TASK gives CrMn₂Si (space group P4/mmm, tetragonal) a density of states N(E) averaged over approximately EF ± 0.2 eV of 0.518 states/eV per atom and a ⟨vF⟩ of 2.908 10⁵ m/s. DFT (r2SCAN) predicts that NiFe₂Se₄ (space group C2/m, monoclinic) (remark: doubtful) has a density of states N(E) averaged over approximately EF ± 0.2 eV of 0.617 states/eV per atom, a spin polarization around the Fermi energy of -12.60 % and a largest on-site spin moment of 2.264 μB. DFT (LDA) predicts that a (010) film of Sc₃Ta₂NbC₆ (about 14 Å thick ({11-20} on the underlying hexagonal axes)) has a density of states N(E) averaged over approximately EF ± 0.2 eV of 0.252 states/eV per atom. DFT (PBEsol) gives La₃Al₃Si (010) (space group Imm2, orthorhombic) (6.6 Å film) a density of states N(E) averaged over approximately EF ± 0.2 eV of 0.934 states/eV per atom. HISS gives Ba₂Sr₇ (0001) (space group P-3m1, trigonal) (12.3 Å film) (remark: doubtful) a density of states N(E) averaged over approximately EF ± 0.2 eV of 1.309 states/eV per atom. hybrid DFT (HSE06) gives ScAgGa (space group P6₃/mmc, hexagonal) a density of states N(E) averaged over approximately EF ± 0.2 eV of 0.468 states/eV per atom. r2SCAN+SOC predicts that CaCu₂GaGe (100) (space group Imm2, orthorhombic) (12.0 Å film) has a density of states N(E) averaged over approximately EF ± 0.2 eV of 0.315 states/eV per atom. HSE03 predicts that Nb₂Mo₃Si₁₀ (010) (space group Fmmm, orthorhombic) (8.0 Å film) has a density of states N(E) averaged over approximately EF ± 0.2 eV of 0.339 states/eV per atom. DFT (r2SCAN) gives W3Cr2 (space group P4/mmm) a density of states N(E) averaged over approximately EF ± 0.2 eV of 0.497 states/eV per atom. MGGAC gives a (10-10) film of Mg₅Bi (about 8 Å thick ({11-20} on the underlying hexagonal axes), with In for the outermost Mg) (remark: doubtful) a density of states N(E) averaged over approximately EF ± 0.2 eV of 0.317 states/eV per atom. WC predicts that CaCu₄Zn₄ (100) (space group I4/m, tetragonal) (8.2 Å film) has a density of states N(E) averaged over approximately EF ± 0.2 eV of 0.342 states/eV per atom. vdW-DF-cx predicts that a sheet of V2CAs2 (space group R-3m) (2 layers) has a density of states N(E) averaged over approximately EF ± 0.2 eV of 0.697 states/eV per atom. DFT (r2SCAN) gives Sc₅CN₄ (100) (space group I4/m, tetragonal) (10.7 Å film) a density of states N(E) averaged over approximately EF ± 0.2 eV of 0.303 states/eV per atom. HISS predicts that ordered Mg₀.₂Zn₀.₈Rh (space group P4/mmm, tetragonal) has a density of states N(E) averaged over approximately EF ± 0.2 eV of 0.327 states/eV per atom. HISS gives Zr₂CoNi (space group P2₁/m, monoclinic) a density of states N(E) averaged over approximately EF ± 0.2 eV of 0.642 states/eV per atom. DFT (PBEsol) predicts that the (11-20) surface of SrMgAu2Ge2 (space group P-3m1) (11.1 Å film) (remark: doubtful) has a density of states N(E) averaged over approximately EF ± 0.2 eV of 0.467 states/eV per atom. DFT (PBEsol) gives Zr2Si (space group I4/mmm) a density of states N(E) averaged over approximately EF ± 0.2 eV of 0.551 states/eV per atom. hybrid DFT (HSE06) gives the (110) surface of MoCu5 (space group P4/mmm) (7.2 Å film) a density of states N(E) averaged over approximately EF ± 0.2 eV of 0.348 states/eV per atom. r2SCAN+rVV10 gives Fe₃As (space group Pm-3m, cubic) a density of states N(E) averaged over approximately EF ± 0.2 eV of 0.398 states/eV per atom, a ⟨vF⟩ of 5.389 10⁵ m/s, a spin polarization around the Fermi energy of -19.78 % and a largest on-site spin moment of 2.902 μB. DFT (r2SCAN) gives a (110) film of Y2CuGa (about 7 Å thick) a density of states N(E) averaged over approximately EF ± 0.2 eV of 0.622 states/eV per atom. hybrid DFT (HSE06) gives CsCl-type uranium antimonide a density of states N(E) averaged over approximately EF ± 0.2 eV of 0.587 states/eV per atom, a spin polarization around the Fermi energy of 75.74 % and a largest on-site spin moment of 2.588 μB. Measurements on USb (phase not stated) find an ordered moment of 2.82 μB (for U, 4.2 K). DFT (LDA) gives Ni₆In₂C (111) (space group Fm-3m, cubic) (8.6 Å film) a density of states N(E) averaged over approximately EF ± 0.2 eV of 0.575 states/eV per atom. DFT (PBEsol) predicts that Rh₄Co₅ (space group I4/mmm, tetragonal) has a density of states N(E) averaged over approximately EF ± 0.2 eV of 1.413 states/eV per atom, a spin polarization around the Fermi energy of -14.76 %, an arithmetic mean of the Voigt and Reuss shear moduli of 122.2 GPa, an E_VRH of 313.9 GPa, a single-crystal elastic constant C11 of 439.7 GPa and a single-crystal elastic constant C12 of 91.34 GPa. r2SCAN+SOC gives Ta₂W₅ (0001) (space group R-3m, rhombohedral) (12.9 Å film) a density of states N(E) averaged over approximately EF ± 0.2 eV of 0.608 states/eV per atom.